Computed values

crystal; space group; functional; result
MgCoCl₄; P2/m; r2SCAN+U+rVV10; "effective hole mass for density of states calculations 3.4 m_e; effective density of states in the valence band at 300 K 1.6e+20 per cm³; separation of the two highest valence bands in the VBM spin channel 0.10 eV"
MnNb2S6; C2/m; r2SCAN+rVV10; "effective hole mass for density of states calculations 6.4 m_e; effective density of states in the valence band at 300 K 4.1e+20 per cm³; separation of the two highest valence bands in the VBM spin channel 0.01 eV"
AsSeBr; P2₁/m; r2SCAN+rVV10; "effective hole mass for density of states calculations 2.6 m_e; effective density of states in the valence band at 300 K 1e+20 per cm³; valence-band separation E_v1 − E_v2 0.58 eV"
LuPS₄; P2₁/c; r2SCAN+rVV10; "effective hole mass for density of states calculations 2.2 m_e; effective density of states in the valence band at 300 K 8.3e+19 per cm³; valence-band separation E_v1 − E_v2 0.12 eV"
LaSe₂I₂; P1̄; r2SCAN+rVV10; "effective hole mass for density of states calculations 3.8 m_e; effective density of states in the valence band at 300 K 1.9e+20 per cm³; valence-band separation E_v1 − E_v2 0.15 eV"
InTeI; P2₁/c; r2SCAN+rVV10; "effective hole mass for density of states calculations 1.2 m_e; effective density of states in the valence band at 300 K 3.5e+19 per cm³; valence-band separation E_v1 − E_v2 0.00 eV"
C₁₆H₁₀O₁₀Zn₂; P1̄; r2SCAN+rVV10; "effective hole mass for density of states calculations 5.2 m_e; effective density of states in the valence band at 300 K 3e+20 per cm³; valence-band separation E_v1 − E_v2 0.46 eV"
(NH4)2Zn2P6O18·8H2O; P-1; r2SCAN+rVV10; "effective hole mass for density of states calculations 6.8 m_e; effective density of states in the valence band at 300 K 4.4e+20 per cm³; valence-band separation E_v1 − E_v2 0.06 eV"